DFT results

| Compound | Symmetry | Case | Functional | Remark | Result |
|---|---|---|---|---|---|
| gaseous Ga(SiH3)2 | - | name: bis(silyl)gallium | ωB97M-V//ωB97X-D3(BJ) | not checked against measurements | vertical ionization energy 7.07 eV; adiabatic ionization energy 6.16 eV; vertical electron affinity 1.16 eV; adiabatic electron affinity 1.92 eV; anion vertical detachment energy 2.53 eV |
| substitutional tantalum at the Zr site in the 180° polarization domain wall lying on (010) in Pca2_1 ZrO₂ | - | DW type: locally Pbca with tetragonal pattern inverted and no polar-layer offset, charge: +1, defect position in nonpolar parent cell: (0, 0, 0), DW area per defect: 54 Å², DW motion: O through the cation plane | HSE06 on r2SCAN+rVV10 geometries | not checked against measurements; uncorrected for its images' field, which can attract the wall | barrier for the wall to step through the defect (easier direction) 0.886 eV; barrier for the wall to step through the defect (harder direction) 0.894 eV; highest overall climb for the wall to pass the defect (easier direction) 0.938 eV; highest overall climb for the wall to pass the defect (harder direction) 0.940 eV |
| a-In–Ga–Zn–O with cation ratio In:Ga:Zn = 1:4:1 | - | O atom (bonded to 2 Ga and 1 Zn at 1.84 to 1.97 Å), quenched, defect-free, sample ID 1 | r2SCAN with semicore states | such values missed their lab check; a learned potential made the glass | quadrupole coupling C_Q of ¹⁷O 4.48 MHz |
| reaction NH3* → NH2* + H* on Ru(0001) precovered with 0.6 cymene per nm² | - | 1.59 nm² cell, cymene: p-cymene | rev-vdW-DF2 | not checked against measurements | reaction energy (each species adsorbed separately) -0.21 eV |
| (111) face of TiN with a full O adlayer, one-third H-capped, occupying the positions of the missing next N layer | - | Xe atom (no bond to the surface) of reacted XeF2 (split into Xe (with no bond to the surface) and 2 × F (on Ti)), adsorbate coverage of 1.08 per nm² | r2SCAN+rVV10 | an idealized termination; other products may be lower | height above the adsorbate-free surface's top heavy atom 3.3 Å |
| gas-phase reaction In(allyl) → In + allyl | - | - | a collision-limit estimate on CCSD(T)//PBE0-D3(BJ) | not checked against measurements; spin-orbit coupling is treated only roughly; the program warned about an electronic state | log10 of an upper bound on the high-pressure rate constant in s⁻¹ (200 °C) -4.6; log10 of an upper bound on the high-pressure rate constant in s⁻¹ (300 °C) -1.0; log10 of an upper bound on the high-pressure rate constant in s⁻¹ (400 °C) 1.5 |
| bare InP(110) | - | surface In atom (bonded to 3 P, and to F of the adsorbate; 0.3 Å below the adsorbate-free surface's top heavy atom) beside reacted F2 (split into F (on P) and F (on In)), coverage 0.68 per nm² | HSE06 ΔSCF on r2SCAN+rVV10 geometries | its lab check passed, but had no case like this; other products may be lower | core-level In 3d5/2 binding-energy shift (relative to the substrate's own line) -0.18 eV |
| W(110) (clean surface) | - | reaction MoCl5 → MoCl4* + Cl* at a full inhibitor layer of trichloro(propyl)silane (bound by Si(nPr)Cl3 → SiC3H7* + 3 Cl*; 1.3 per nm²), A = 1.48 nm² per cell | r2SCAN+rVV10 | not checked against measurements; from a constrained structure, not a true saddle; the inhibitors move aside, over an unknown barrier | transition-state energy (relative to the separated reactants) -5.61 eV; shift of the transition-state energy by the inhibitor (inhibited less uninhibited surface, each at its best site) 1.15 eV |
| gas-phase dissociation Zn(OH)(acac) → Zn(OH) + acac | - | acac: acetylacetonato | B2GP-PLYP-D3(BJ)//ωB97X-D3(BJ) | not checked against measurements | bond dissociation energy at 0 K 4.21 eV |
| AlBrI2 adsorbed on Al-terminated Al3Ta(110) | - | - | RPBE//rev-vdW-DF2 | the same calculation in rev-vdW-DF2 missed its lab check | adsorption energy (negative if bound) -1.56 eV; formation energy (against Al(s), HBr(g), HI(g) and H2(g)) -4.32 eV |
| W replacing Si at a (110) twin boundary in NiSi (MnP-type) | - | solute coverage 2.94 atoms/nm² | LAK + Landauer transport | the same calculation in r2SCAN missed its lab check on pure metals' clean boundaries; may not be converged | specific resistance added to the clean boundary's 0.82 fΩ m²; specific resistance 2.00 fΩ m²; mean electron reflection probability 54.6 %; Landauer conductance per area 0.2724 ×10¹⁵ S/m² |
| O vacancy in the vicinity of the a-InGaZnO₄/a-SiO₂ interface | - | in the amorphous InGaZnO₄, 6.4 Å away from interface 1 | TASK | one site in one model; a metastable level in HSE06; the same calculation in HSE06 missed its lab check | transition level above valence band of amorphous InGaZnO4 (+1/0) 1.37 eV |
| α-Al2O3 | R-3c | Hf on Al's site, net spin 0 μB at charge -1 and 1 μB at charge -2 | DFT-r2SCAN | one charge would lose its carrier to a band; such barriers missed their lab check, and real ones can be far lower | classical capture barrier from the configuration-coordinate curves (electron capture at charge -1) 0.35 eV |
| hexafluorobutadiene adsorbed on bare Rh(111) | - | non-dissociative adsorption, θ = 1.01 nm⁻² | vdW-DF2 | - | shortest bond from adsorbate C to surface Rh 2.08 Å |
| F interstitial at the (114)[11̄0] symmetric tilt GB in C11b WSi₂ | - | 0.82 nm² per solute atom | DFT-r2SCAN | not checked against measurements | Rice-Wang change in the work of separation per solute atom (negative if embrittling) (solute at its most stable site on either fracture surface) -3.41 eV; change in the work of separation per area (solute at its most stable site on either fracture surface) -0.67 J/m²; free-surface segregation energy from an interstitial site in bulk WSi2 (negative if bound) (solute at its most stable site on either fracture surface) -7.03 eV |
| amorphous InGaZnO4 of low density (5.53 g/cm³) | - | O atom (bonded to 2 Ga and 1 Zn; 2.87 Å from the defect) at an O vacancy holding one H (charge -1; as H on metal; the missing O was bonded to 1 In and 2 Ga; nearest metals Ga at 1.6 Å, In at 2.3 Å, Ga at 2.6 Å, Zn at 3.5 Å and Ga at 3.5 Å) | HSE06 on r2SCAN geometries | such values missed their lab check; a learned potential made the glass; metals trap two of the electrons, and in HSE06 such forms are almost never as stable as charge +1; includes a lasting rearrangement of the glass | quadrupole coupling C_Q of ¹⁷O 5.48 MHz |
| clean InAs(110) | - | reaction Te (adatom) + As (top layer) → Te (top layer) + As (adatom) (an adatom's exchange into the top layer), 1.57 nm² cell | rev-vdW-DF2//r2SCAN+rVV10 | not checked against measurements | reaction energy 0.34 eV; reaction energy (to the product, at the best site found) 0.28 eV |
| gaseous SiF3Cl | - | name: chlorotrifluorosilane | CCSD(T)//ωB97X-D3(BJ) | not checked against measurements | anion vertical detachment energy 2.60 eV |
| the aqueous reaction Si(NH2)3(NHSiH3) + H3PO4 → NH3 + Si(NH2)2(NHSiH3)(OP(O)(OH)2) | - | undissociated molecules at 1 mol/L in pure water, no explicit solvent | ωB97M-V/C-PCM//B3LYP-D4 | checked against only a few measurements | Gibbs energy of reaction at 25 °C -70.6 kJ/mol |
| the second intermediate in the aqueous cleavage of the Ge-Ge bond of Ge(GeH3)(OH)2-GeH3 (a cluster model of germanium) by OH⁻ with N(CH3)4⁺ | - | 3 further explicit waters, etchant at 1 mol/L, its parts already together, associative path; at this point: with the bond broken and a new group on the center | ωB97M-V/SMD//B3LYP-D4 | - | intrinsic atomic orbital charge on the central Ge 1.33 e; intrinsic atomic orbital charge on the leaving Ge -0.41 e |
| the reaction SiHN(CH3)2* → SiN(CH3)2* + H* on Ni-terminated δ-Ni2Si(100) (axes b < a < c) | - | - | harmonic transition-state theory on r2SCAN+rVV10//rev-vdW-DF2 | the same calculation in rev-vdW-DF2 missed its lab check on barriers | log10 of the forward rate constant in s⁻¹ (200 °C) 10.4; log10 of the forward rate constant in s⁻¹ (300 °C) 11.0; log10 of the forward rate constant in s⁻¹ (400 °C) 11.4; log10 of the backward rate constant in s⁻¹ (300 °C, per site at unit coverages) 12.8 |
| CH₃C(CH)NCCH* → CH₃C(C)NCCH* + H* on Co/Si-terminated CoSi(100) | - | - | optB88-vdW//rev-vdW-DF2 | the same calculation in rev-vdW-DF2 missed its lab check | activation barrier from the adsorbed reactant 1.36 eV |
| Ca-doped polar orthorhombic HfO₂ (Pca2₁) with Ca on 3.12% of cation sites and charge-compensating vacancies on 1.56% of O sites | - | (001) thin film, in-plane biaxial strain +2%, one Hf₃₁CaO₆₃ quasirandom supercell, homogeneous ferroelectric switching with the path passing through the tetragonal polymorph | HSE06 on r2SCAN+rVV10 geometries | not checked against measurements; the tetragonal structure is no minimum here, so the path may pass by others | switching barrier 57.9 meV per formula unit |
| the reaction Si2H6* → SiH3SiH2* + H* on Mo(110) precovered with 10.7 F per nm² | - | 1.12 nm² cell | RPBE//rev-vdW-DF2 | the layer rearranges into a higher form than its reference, and a lower one may exist; an adsorbed state may be short-lived; it may split as it lands; the layer has a lower arrangement that the search missed; the reactant is unbound in this method, so this means little | activation barrier from the adsorbed reactant 0.15 eV |
| amorphous indium gallium oxide (In:Ga = 1:2 in atomic ratio) with interstitial oxygen | - | where the defect of charge 0 is a peroxide species, first O coordinated to Ga at 1.95 Å and In at 2.36 Å, second to Ga at 1.91 Å and In at 2.17 Å, EF at the bottom of the conduction band, with respect to 1/2 O₂ | DFT-HSE06 | a learned potential made the glass; not checked against measurements, and a related check on crystals missed; one site in one model; includes a lasting rearrangement of the glass | formation energy (charge -2) -1.38 eV |
| Si–Cl cleavage reaction of SiCl(OH)₂-Cl with HF₂⁻ in water | - | extra explicit waters: 3, etchant: 1 M, mechanism: associative | LC-ωPBE-D3(BJ)/SMD//B3LYP-D4 | this method missed its lab check; the change with temperature is unreliable | log10 of the Eyring rate per bond in s⁻¹ (80 °C, 1 mol/L of etchant) 5.3 |
| unsupported (1̄11) nanosheet comprising 5 cationic layers of m-ZrO₂ (P21/c) | - | 2×1 lateral cell, bare surfaces | r2SCAN+rVV10 | not checked against measurements | mean bond length in cation layer 1 (counted from the surface, mean of both faces) 2.123 Å; mean bond length in cation layer 2 (counted from the surface, mean of both faces) 2.143 Å; mean bond length in cation layer 3 (counted from the surface, mean of both faces) 2.142 Å |
| tetragonal BaTiO₃ | - | carbon-for-barium substitution | r2SCAN with HSE06 band edges | the perfect host is probably unstable at 0 K; the host's gap is unsure | transition level above valence band (+2/0) 3.03 eV; transition level below conduction band (+2/0) 0.28 eV |
| Cl-terminated Si(111) with one Cl per top-layer Si atom | - | etch step Cl(g) → Cl (on the site's own Si), with the surface's Si-Si and Si-Si (the named bond) parted (the first reaction of Cl• near the Si-Si back bond of (*Si)2SiCl2; once the site has reacted with 1 Cl2), surface area of 1.15 nm² per cell | HSE06-D3(BJ)//r2SCAN+rVV10 | not checked against measurements; an adsorbed atom starts beneath the surface; includes the strain of a crowded layer; its electronic state is in doubt; without the halogen atom's spin-orbit coupling | reaction energy (from the separated reactants to the product) -2.28 eV |
| gaseous Ga(OAc) | - | name: (acetato)gallium | binary-encounter-Bethe (BEB) theory on Hartree-Fock orbitals with an ωB97M-V threshold | not checked against measurements | peak total electron-impact ionization cross section 9.73 Å²; electron energy at the peak of the ionization cross section 86 eV |
| CF₃COOH adsorbed on Si-CH₃-terminated a-SiO₂ (4.1 Si-CH₃ nm⁻²) | - | non-dissociative adsorption, θ = 0.69 nm⁻² | r2SCAN+rVV10 | one small patch, and a learned potential made the glass | net Bader charge on the adsorbate -0.06 e; vacuum level shift on adsorption 0.06 eV |
| zinc-blende GeSi | - | copper in an interstitial position | r2SCAN with HSE06 band edges | a lower state may be missing | highest stable charge 1 e; lowest stable charge 0.00 e |